DFT results

Q: What does DFT-r2SCAN give for Mo$_3$In in Pm-3n, #223?
A: The bulk modulus is 223 GPa.

Q: What does HISS give for Ti$_2$Se$_3$ in R-3c, #167 (remark: doubtful)?
A: The theoretical smallest direct gap is 1.595 eV.

Task: estimate the r2SCAN+rVV10 result for Mn3HgTe4 in P1 (remark: doubtful: it includes the strain energy of another functional's geometry).
Answer: energy of formation -0.46 eV/atom

Q: What does HLE17 give for Zr$_3$NiO in Cmcm, #63?
A: The density of states within about 0.2 eV of the Fermi level is 0.743 states/eV per atom.

Task: estimate the r2SCAN+D3(BJ) result for HfZrTiSe$_6$ in P312, #149 (at 1.5 GPa) (remark: without LO-TO splitting).
Answer: top optical phonon 267 cm-1

Task: estimate the PET-OMAD-S (machine-learned potential) result for Cs3RbNa2As2 in P3m1.
Answer: lowest optical phonon at the zone centre (negative if imaginary) 38.36 cm⁻¹

Q: What does DFT-r2SCAN give for TiOs$_2$Si in Fm-3m, #225?
A: The density of states within about 0.2 eV of the Fermi level is 0.018 states/eV per atom.

Task: estimate the MACE-MPA-0 (machine-learned potential) result for Ti$_4$IrPt in P4/mmm, #123.
Answer: lowest optical phonon at the zone centre (negative if imaginary) 82.69 cm⁻¹

Q: What does PET-OMat-S+D3(BJ) (machine-learned potential) give for TeSe$_3$O$_8$ in Ama2, #40 (-2% uniaxial strain along [010])?
A: The lowest optical phonon at the zone centre (negative if imaginary) is -50.29 cm⁻¹.

Task: estimate the DFT-r2SCAN result for Al4Sn2TeS in I-4.
Answer: energy of formation -0.25 eV/atom

Q: What does DFT-HSE06 give for Y$_4$SeS$_3$Te$_2$ in C2, #5?
A: The theoretical band gap is 2.49 eV.

Task: estimate the r2SCAN+SOC result for BaAl2Te4 in Cccm (remark: doubtful: it includes the strain energy of another functional's geometry).
Answer: energy of formation -1.08 eV/atom

Task: estimate the optPBE-vdW result for SnCdSe$_2$ in Pmmn, #59 (on the lattice of SnZnSe2) (remark: doubtful).
Answer: extinction coefficient at 589 nm 2.505

Q: What does DFT-r2SCAN give for KBaSb in F-43m, #216?
A: The static permittivity is 9.0.

Task: estimate the r2SCAN+SOC result for SrMgSi$_4$ in P6/mmm, #191.
Answer: energy of formation -0.06 eV/atom

Q: What does DFT-PBEsol give for CsTlCu2Br3Cl in P1?
A: The hole mass (harmonic mean over directions) is 2.509 m_e, the shear modulus (Hill average) is 3.45 GPa, the Young's modulus (Hill average) is 9.21 GPa, the highest zone-centre vibration of the computed cell is 363.1 cm⁻¹, the energy of mixing from CsTlCu2Cl4 and CsTlCu2Br4 in the I222 structure is -2.056 meV/atom and the Poisson's ratio (Hill average) is 0.335.